First-principles data

Crystal & Symmetry & Case & Functional & Remark & Electrical resistivity at T = 295 K for a square cross-section interconnect line with 5 nm width [uOhm cm] & Electrical resistivity at T = 295 K for a square cross-section interconnect line with 10 nm width [uOhm cm] & Electrical resistivity at T = 295 K for a square cross-section interconnect line with 20 nm width [uOhm cm] \\
\hline
Sn$_4$AuNi$_2$ & R$\bar{3}$m, rhombohedral & (11$\bar{2}$0) single crystal, transport along [1$\bar{1}$00], fully diffuse surface scattering (p = 0) & r2SCAN + a Boltzmann size-effect model & not checked against measurements; its bulk resistivity comes from a calculation that missed its lab check & 25.9 & 17.1 & 12.5 \\